Computed values

hydroxylated monoclinic ZrO2(001), with 7.5 bridging OH per nm², band of the O-H stretch of hydrogen-bonded OH bonded to two Zr (the higher in wavenumber of 2 such; one mode per cell) at the reacting site after the step O-H* + MoO2Cl2 → O-MoO2Cl* + HCl, 1.1 nm² cell
functional: PBEsol
remark: not checked against measurements; the product may have lower forms; rough, from few k-points
infrared intensity (per cell, summed over both in-plane directions): 1500 km/mol

β-Si3N4(0001) with 6.0 NH2 and 6.0 NH per nm², band of the symmetric N-H stretch of NH2 bonded to Si (one mode per cell) at the reacting site after the step N-H* + HfBr4 → N-HfBr3* + HBr, 1.5 nm² cell
functional: PBEsol
remark: not checked against measurements; the product may have lower forms; rough, from few k-points
infrared intensity (per cell, summed over both in-plane directions): 55 km/mol

α-Al2O3(0001) (hydroxylated, bridging OH: 15.3 nm⁻²), band of the rock of CH3 bonded to Si (the 3rd highest in wavenumber of 3 such; one mode per cell) at the reacting site after the step O-H* + O-SiMe2(NMe2)* → (O)2SiMe2* + HNMe2 (earlier: SiMe2(NMe2)2 binds at O-H and loses NMe2 as HNMe2), 1.4 nm² cell
functional: PBEsol
remark: not checked against measurements; the product may have lower forms
infrared intensity (per cell, field normal to the surface): 0.0 km/mol

OH-terminated α-cristobalite SiO2(101) with 4.9 single Si-OH groups per nm², band of the O-H stretch of weakly hydrogen-bonded OH bonded to Si and Y (one mode per cell) at the reacting site after the step Y-O-H* + HfCl4 → Y-O-HfCl3* + HCl (earlier: YCp3 binds at O-H and loses Cp as CpH, then H2O replaces the grafted group's Cp with OH, releasing CpH (twice)), 1.6 nm² cell
functional: r²SCAN+rVV10
remark: not checked against measurements; one OH had gained or lost an atom beforehand, which the equation doesn't show; the product may have lower forms
infrared intensity (per cell, field normal to the surface): 180 km/mol

bare surface of amorphous InGaZnO4, band of the Al-C stretch of CH3 bonded to Al (one mode per cell) at the reacting site before the step AlMe2* → AlMe* + Me* (earlier: AlMe3 monomer dissociates at its bond to Me), 1.2 nm² cell
functional: PBEsol
remark: not checked against measurements; one small patch, and a learned potential made the glass; rough, from few k-points
infrared intensity (per cell, summed over both in-plane directions): 22 km/mol

adsorbate-free Ru(0001), band of the antisymmetric Ru-C stretch of CH2 bonded to three Ru (mixed with the twist of CH2 bonded to three Ru; the higher in wavenumber of 2 such; one mode per cell) at the reacting site after the step Me* → CH2* + H* (earlier: Me is adsorbed alone), 1.0 nm² cell
functional: PBEsol
remark: not checked against measurements; the product may have lower forms
infrared intensity (per cell, field normal to the surface): 0.0 km/mol

adsorbate-free Mo(110), band of the in-plane vibration of H bonded to three Mo (the lower in wavenumber of 2 such; one mode per cell) at the reacting site before the step OMe* + H* → MeOH (earlier: MeOH dissociates at a bond to H), 1.1 nm² cell
functional: r²SCAN+rVV10
remark: not checked against measurements
infrared intensity (per cell, field normal to the surface): 0.0 km/mol

hydroxylated monoclinic HfO2(-111) slab carrying 2.3 bridging and 2.3 terminal OH groups per square nanometer, band of the antisymmetric Si-C stretch of CH3 bonded to Si (mixed with the rock of CH3 bonded to Si; 2 modes per cell) at the reacting site after the step O-H* + SiMe3Cl → O-SiMe3* + HCl, 1.3 nm² cell
functional: PBEsol
remark: not checked against measurements; the product may have lower forms
infrared intensity (per cell, field normal to the surface): 0.0 km/mol

hydroxylated hexagonal La2O3(0001) at a coverage of 10.0 OH per nm², band of the antisymmetric La-O stretch of O bonded to three La and Mo (mixed with the bend of OH bonded to three La; skeletal bend at Mo bonded to Cl and four O; one mode per cell) at the reacting site after the step O-H* + MoO2Cl2 → O-MoO2Cl* + HCl, 1.2 nm² cell
functional: PBEsol
remark: not checked against measurements; one of several forms of this termination; the product may have lower forms; less sure, as it couples to atoms that were held; rough, from few k-points
infrared intensity (per cell, summed over both in-plane directions): 89 km/mol

Ge(100)-(2×1), with one SH and one H on each dimer, and every SH on the same side of the row, band of the umbrella of CH3 bonded to Si (3 modes per cell) at the reacting site after the step S-H* + SiMe3(NMe2) → S-SiMe3* + HNMe2, 1.3 nm² cell
functional: rev-vdW-DF2
remark: not checked against measurements; the product may have lower forms
infrared intensity (per cell, field normal to the surface): 13 km/mol

Ir(111) with 0.25 ML of O in fcc hollows, (2×2), band of the wag of CH2 bonded to C and Ir (one mode per cell) at the reacting site after the step Pt(MeCp)Me3 → C9H15Pt* + H* (Pt(MeCp)Me3 dissociates at a C-H bond of the ring's methyl), 1.0 nm² cell
functional: PBEsol
remark: not checked against measurements; the product may have lower forms
infrared intensity (per cell, field normal to the surface): 0.0 km/mol

adsorbate-free Cu(110), band of the antisymmetric N-C stretch of CH3 bonded to N (mixed with the rock of CH3 bonded to N; one mode per cell) at the reacting site after the step SiMe3(NMe2) → SiMe3* + NMe2*, 1.1 nm² cell
functional: rev-vdW-DF2
remark: not checked against measurements; the product may have lower forms
infrared intensity (per cell, field normal to the surface): 0.0 km/mol

clean Si0.75Ge0.25(001)-2×1, band of the bend of SiH bonded to three Si (2 modes per cell) at the reacting site after the step PH3(g) → PH2* + H* (at the two atoms of one dimer (bare Si and bare Si)), 2.4 nm² cell
functional: PBEsol
remark: not checked against measurements; the product may have lower forms; rough, from few k-points
infrared intensity (per cell, summed over both in-plane directions): 830 km/mol

adsorbate-free Rh(111), band of the symmetric C-H stretch of CH3 bonded to Si (3 modes per cell) at the reacting site after the step SiMe3(NMe2) → SiMe3* + NMe2*, 1.0 nm² cell
functional: rev-vdW-DF2
remark: not checked against measurements; the product may have lower forms
infrared intensity (per cell, field normal to the surface): 10 km/mol

Si(111) covered with hydrogen except at the reacting site, band of the antisymmetric deformation of GeH3 bonded to Si (4 modes per cell) at the reacting site after the step Ge2H6(g) → GeH3* + GeH3* (at two neighbouring top atoms (bare Si and bare Si)), 1.2 nm² cell
functional: PBEsol
remark: not checked against measurements; the product may have lower forms; rough, from few k-points
infrared intensity (per cell, summed over both in-plane directions): 240 km/mol

AlN(10-10), with one NH2 on each top Al and one H on each top N, band of the bend of NH bonded to Al and Hf (mixed with the antisymmetric Hf-N stretch of NH2 bonded to Hf; the lower in wavenumber of 2 such; one mode per cell) at the reacting site after the step N-H* + N-Hf(NH2)3* → (N)2Hf(NH2)2* + NH3 (earlier: HfCl4 binds at N-H and loses Cl as HCl, then NH3 replaces the grafted group's Cl with NH2, releasing HCl (three times)), 0.9 nm² cell
functional: rev-vdW-DF2
remark: not checked against measurements; the product may have lower forms
infrared intensity (per cell, field normal to the surface): 0.1 km/mol

bare Ta(110), band of the skeletal bend at CH bonded to two C and Ru (the lower in wavenumber of 2 such; 2 modes per cell) at the reacting site after the step RuCp2 → Ru(C5H5)* + C5H5*, 1.2 nm² cell
functional: rev-vdW-DF2
remark: not checked against measurements; the product may have lower forms
infrared intensity (per cell, field normal to the surface): 0.0 km/mol

Si0.5Ge0.5(100), with OH on each dimer's Si and H on its Ge, on alternate sides of the row, band of the antisymmetric deformation of CH3 bonded to Si (6 modes per cell) at the reacting site after the step O-H* + SiMe3(NMe2) → O-SiMe3* + HNMe2, 1.2 nm² cell
functional: r²SCAN+rVV10
remark: not checked against measurements; one random arrangement of the alloy; the product may have lower forms
infrared intensity (per cell, field normal to the surface): 11 km/mol

adsorbate-free Co(0001), band of the rock of CH2 bonded to C and S (mixed with the rock of CH3 bonded to C; one mode per cell) at the reacting site after the step EtSH → SEt* + H* (EtSH dissociates at a bond to H), 0.8 nm² cell
functional: r²SCAN+rVV10
remark: not checked against measurements; the product may have lower forms
infrared intensity (per cell, field normal to the surface): 0.1 km/mol

bare GaN(10-10), band of the antisymmetric C-H stretch of CH3 bonded to Si (the 3rd highest in wavenumber of 3 such; 2 modes per cell) at the reacting site after the step SiMe3(NMe2) → SiMe3* + NMe2*, 1.0 nm² cell
functional: rev-vdW-DF2
remark: not checked against measurements; the product may have lower forms
infrared intensity (per cell, field normal to the surface): 8.2 km/mol